DFT results

cubic copper aluminate (Fd-3m, No. 227); r2SCAN; E_coh 5.72 eV atom⁻¹